Crystal & Symmetry & Functional & Result \\
\hline
AlSrO$_2$F & P1 & r2SCAN meta-GGA & calculated least direct gap 4.50 eV \\
CuAgY$_2$O$_4$ & I4/mmm & r2SCAN meta-GGA & calculated least direct gap 1.36 eV \\
MoLaN$_3$ & C2/c & HSE06 hybrid DFT & calculated least direct gap 3.11 eV \\
MoMnLiO$_4$F & C2/c & HSE06 hybrid DFT & calculated least direct gap 3.75 eV; calculated band gap with spin-orbit coupling 3.71 eV \\
VSr$_3$O$_5$ & I$\bar{4}$2d & r2SCAN+U & calculated least direct gap 0.69 eV \\
Fe$_3$O$_4$F & Cmcm & HSE06 hybrid DFT & calculated least direct gap 3.38 eV \\
Be$_6$Sc$_2$C$_4$O & R$\bar{3}$m & HSE06 hybrid DFT & calculated least direct gap 2.42 eV \\
CrN$_4$H$_{12}$ICl$_2$ & C2/m & HSE06 hybrid DFT & calculated least direct gap 4.21 eV \\
NiGeWO$_6$ & Pnc2 & r2SCAN+U & calculated least direct gap 2.51 eV \\
VNb$_2$O$_5$ & P2$_1$ & r2SCAN+U & calculated least direct gap 0.23 eV \\
Sr3MgGeP4 & P-42m & r2SCAN meta-GGA & calculated least direct gap 0.13 eV \\
Cs$_2$GeSi & Ibca & HSE06 hybrid DFT & calculated least direct gap 1.64 eV; calculated band gap with spin-orbit coupling 1.62 eV \\